Simulation summary

umangite (Cu3Se2), (100) slab, 12.5 Å thick film | PET-OMat-S (machine-learned potential) | E_surf 1.00 J m⁻²
TiGeSi(110) surface [F222], 6.4 Å thick film | MACE-MPA-0 (machine-learned potential) | E_surf 1.60 J m⁻²
In3AsSb2(11-20) surface [P3m1], 9.0 Å thick film | LDA (remark: doubtful: it includes the strain energy of another functional's geometry) | E_surf 0.54 J m⁻²
SiC (silicon carbide) [P3m1], (11-20) slab, 4.6 Å thick film | optB88-vdW (remark: doubtful: it includes the strain energy of another functional's geometry) | E_surf 2.83 J m⁻²; vs measured: SiC (hexagonal, P63mc): mean surface energy = 3 J/m²
Na2PtO2 [Immm], (010) surface, 4.6 Å film | PET-OMAD-S (machine-learned potential) | E_surf 0.63 J m⁻²
Ir (iridium), (001) slab, 7.7 Å thick film | PET-MAD-S 1.6 (machine-learned potential) | E_surf 3.03 J m⁻²
FeB-type MnB [Pnma], (001) surface, 8.1 Å film | PBEsol | E_surf 3.69 J m⁻²
InGaP2 [P3m1], (11-20) surface, 4.0 Å film | PBEsol | E_surf 0.55 J m⁻²
PtNiGe2 [P21/c], (010) surface, 5.9 Å film | r2SCAN (remark: doubtful: it includes the strain energy of another functional's geometry) | E_surf 1.04 J m⁻²
In2GaAs3 [Cc], (010) surface, 6.3 Å film | vdW-DF-C09 (remark: doubtful: it includes the strain energy of another functional's geometry) | E_surf 0.72 J m⁻²
rock-salt lead(II) selenide(001) surface, 18.6 Å thick film | SCAN (remark: doubtful: it includes the strain energy of another functional's geometry) | E_surf 0.23 J m⁻²
ZrNiSi2(010) surface [Pmn2_1], 11.4 Å thick film | MACE-MPA-0 (machine-learned potential) | E_surf 1.96 J m⁻²
fluorite-type PtAl2 [Fm-3m], (111) surface, 6.8 Å film | PBEsol | E_surf 1.33 J m⁻²
In [I4/mmm], (101) surface, 11.1 Å film | PBEsol (remark: doubtful: it includes the strain energy of another functional's geometry) | E_surf 0.41 J m⁻²; vs measured: In (I4/mmm): mean surface energy = 0.674 J/m² (high temperature, near melting point)
PbSn3O8(010) surface [Cmmm], 3.4 Å thick film | SevenNet-0 (machine-learned potential) | E_surf 0.99 J m⁻²
Li2AgSb(100) surface [Cmcm], 8.1 Å thick film | PBE | E_surf 0.38 J m⁻²